DFT results

Formula  Space group  Case  Theory  Ionization potential [eV]
WMo2SnS8  Pm  sheet, 1 layer  mBEEF  6.1